DFT results

1. Y3Ag4InSe8 in No. 12: PBEsol reciprocal of the direction-averaged inverse hole effective mass 0.406 m0
2. YZrInGa in No. 99: PBEsol (remark: doubtful) ⟨v_F⟩ 2.923 10⁵ m/s
3. WP2 in Immm, on the lattice of TaP2: HSEsol electronic DOS in a window of about ±0.2 eV centered on the Fermi energy 0.409 states/eV per atom
4. AlSb3Nb4O16 in P1: PBEsol (remark: doubtful: the cell isn't fully relaxed) v_t (polycrystal) 2.531 km/s, elastic Debye temperature θ_D 350.8 K
5. Fr2MnCdBrCl5 in Cm: PBEsol+SOC largest atomic spin magnetic moment 4.425 Bohr magnetons, largest orbital moment magnitude on any atom 0.004 Bohr magnetons
6. Cs2K2OI2 in No. 139: r2SCAN static dielectric constant κ 6.4
7. Rb2FeIr3As4 in C222: r2SCAN electronic DOS in a window of about ±0.4 eV centered on the Fermi energy 0.235 states/eV per atom, max. Γ phonon freq. (computed cell) 292.1 cm^-1
8. Cd2Hg2SSe3 in No. 156: mTASK calculated minimum direct energy gap 0.776 eV